Calculated properties

- intermetallic Ni2Al3 (space group #164), Na diffusion via vacancies, substitutional on the Ni site, paired with V_Ni: DFT-r2SCAN magnetic moment of Na at the transition state 0 Bohr magnetons, V_rel (saddle point) 12.8 Å³, minimum Na-Al distance at the transition state 2.62 angstrom, minimum Na-Ni distance at the transition state 2.63 angstrom
- tantalum diboride (space group #191), added Na atom, in a B site, the original B pushed off it: DFT-r2SCAN magnetic moment on the Na atom 0 Bohr magnetons, relaxation volume ΔV_rel 23.7 Å³, shortest Na-B interatomic distance 2.06 angstrom, shortest Na-Ta interatomic distance 2.60 angstrom